DFT results

compound  symmetry  method  result
La2AsBr2  P-3m1  r2SCAN+rVV10  reflectance (450 nm) 24 %; reflectance (550 nm) 16 %; reflectance (633 nm) 14 %; reflectance (650 nm) 15 %
hexagonal Hf3IrPd2Al3  P-62m, #189  DFT-r2SCAN  interband ε2 (3 eV) 12; interband ε2 (5 eV) 11
tetragonal Sr4CaSi3  I4/mcm, #140  DFT-r2SCAN  colour CIELAB (L*) 74; colour CIELAB (a*) -7; colour CIELAB (b*) 1; colour CIELAB (C*) 7
cubic Mg6Cu16Si7  Fm-3m, #225  DFT-r2SCAN  plasma frequency 4.49 eV; rms Fermi velocity 7.41 ×10⁵ m/s; resistivity times mean free path 19.5 ×10⁻¹⁶ Ω m²